First-principles data

With HSE06@PBE, we obtain for monoclinic ordered Ga0.5Al0.5N (space group Cm, no. 8) ((100) plane strained biaxially by -1.2%) a theoretical band gap of 4.22 eV.

Calculations on rhombohedral lithium tantalum niobium oxide (Li2TaNbO6) (space group R3, no. 146) with PBE0@PBE yield a theoretical band gap of 6.70 eV.

With PBE+D3(BJ), we obtain for In2O2BrI (space group P4mm) a theoretical band gap of 0.00 eV.

Calculations on a freestanding sheet of BiInSe2Te with DFT-LDA yield a theoretical band gap of 0.87 eV.